Computed values

* tetragonal SnCd$_{2}$F$_{6}$ in I4/mmm, (100) face, 4.0 Å thin film: DFT (PBE) surface energy 0.24 J/m2
* hexagonal potassium phosphide in P6$_{3}$/mmc, (0001) face, 5.1 Å thin film: PET-OMat-S (machine-learned potential) surface energy 0.20 J/m2
* L12 Fe$_{3}$Ni, (111) face, 6.0 Å thin film: MEAM (force field) surface energy 2.01 J/m2
* CuPt-ordered Ga$_{0.5}$Al$_{0.5}$As, (11-20) face, 12.1 Å thin film: PBE+D3 (remark: doubtful: it includes the strain energy of another functional's geometry) surface energy 0.84 J/m2
* rhombohedral zinc silicon nitride in R3m, (11-20) face, 6.2 Å thin film: DFT (PBE) surface energy 1.01 J/m2
* GaAl3PAs3 in Cm, (010) surface, 4.0 Å film: SevenNet-0 (machine-learned potential) surface energy 0.50 J/m2
* hexagonal CoPd in P6$_{3}$/mmc, (10-10) face, 6.9 Å thin film: MEAM (force field) surface energy 1.87 J/m2
* trigonal CdHgSeTe in P3m1, (11-20) face, 9.1 Å thin film: SevenNet-l3i5 (machine-learned potential) surface energy 0.10 J/m2
* Cu3Al in Pmmn, (100) surface, 6.4 Å film: EAM (force field) surface energy 1.43 J/m2
* TiSiC2 in P63mc, (11-20) surface, 4.8 Å film: PET-OMat-S (machine-learned potential) surface energy 1.80 J/m2
* orthorhombic TaWMo in Fmm2, (010) face, 9.2 Å thin film: EAM (force field) surface energy 2.25 J/m2
* rhombohedral AgInSSe in R3m, (11-20) face, 3.8 Å thin film: PET-MAD-S 1.6 (machine-learned potential) surface energy 0.21 J/m2
* monoclinic GaAlAsSb in Cm, (010) face, 4.2 Å thin film: PET-OMat-S (machine-learned potential) surface energy 0.42 J/m2
* rhombohedral Co$_{2}$Ni$_{2}$Cu in R-3m, (10-11) face, 8.5 Å thin film: EAM (force field) surface energy 2.06 J/m2
* stishovite (silica) in P4$_{2}$/mnm, (001) face, 8.0 Å thin film: PBE+D3(BJ) (remark: doubtful: it includes the strain energy of another functional's geometry) surface energy 3.14 J/m2; vs observed: SiO2 (phase not stated): mean surface energy = 0.307 J/m² (silica)
* brookite titanium dioxide, (010) face, 4.6 Å thin film: DFT (r2SCAN) (remark: doubtful: it includes the strain energy of another functional's geometry) surface energy 0.97 J/m2; vs observed: TiO2 (brookite, Pbca): mean surface energy = 1 J/m² (calorimetry)